Computed values

ωB97M-V//ωB97X-D3(BJ) predicts that PbCl⁺ → Pb⁺ + Cl in the gas phase (remark: not checked against measurements) has an E_diss at 0 K of 2.79 eV.
ωB97M-V//ωB97X-D3(BJ) predicts that the gas-phase reaction GeCl₂Br₂⁻ → GeCl₂Br⁻ + Br (remark: not checked against measurements) has an E_diss at 0 K of 1.36 eV.
ωB97M-V//ωB97X-D3(BJ) gives the gas-phase dissociation InClBr2⁺ → InBr2⁺ + Cl (remark: not checked against measurements) an E_diss at 0 K of 1.14 eV.
ωB97M-V//ωB97X-D3(BJ) gives the gas-phase dissociation Ti(NMe2)2(OH)2⁻ → Ti(NMe2)2(OH)⁻ + OH (remark: not checked against measurements; a ground state's spin is unsure; spin-contaminated) an E_diss at 0 K of 5.14 eV.
ωB97M-V//ωB97X-D3(BJ) predicts that the gas-phase dissociation CH2SH⁺ → CH2 + SH⁺ (parent molecule: sulfanylmethyl radical) (remark: not checked against measurements) has an E_diss at 0 K of 6.74 eV.
ωB97M-V//ωB97X-D3(BJ) gives the gas-phase dissociation In(NEtMe)2⁺ → In(NEtMe)⁺ + NEtMe (remark: not checked against measurements; the ion is at best metastable) an E_diss at 0 K of 1.42 eV.
ωB97M-V//ωB97X-D3(BJ) predicts that the gas-phase dissociation i-C3F7I⁻ → CF3CFI + CF3⁻ (parent molecule: heptafluoro-2-iodopropane) (remark: not checked against measurements) has an E_diss at 0 K of 3.76 eV.
ωB97M-V//ωB97X-D3(BJ) predicts that the gas-phase dissociation AsCl2(OtBu)⁻ → AsCl(OtBu)⁻ + Cl (remark: not checked against measurements) has an E_diss at 0 K of 3.40 eV.
ωB97M-V//ωB97X-D3(BJ) gives the gas-phase dissociation WEtCl5⁻ → WCl5 + C2H5⁻ (remark: not checked against measurements; far from the other functionals) an E_diss at 0 K of 5.01 eV.
ωB97M-V//ωB97X-D3(BJ) predicts that the gas-phase dissociation Cu(dmap)2⁺ → Cu(dmap)⁺ + dmap (dmap: 1-dimethylamino-2-propoxo) (remark: not checked against measurements) has an E_diss at 0 K of 4.02 eV.
ωB97M-V//ωB97X-D3(BJ) predicts that the gas-phase dissociation Nb(NtBu)(NEt2)2⁺ (rearranged) → Nb(NEt2)2 + NtBu⁺ (rearranged) (remark: not checked against measurements) has an E_diss at 0 K of 5.77 eV.
ωB97M-V//ωB97X-D3(BJ) predicts that the dissociation of Se(NH₂)₂⁺ into Se(NH₂) and NH₂⁺ in the gas phase (remark: not checked against measurements) has an E_diss at 0 K of 5.39 eV.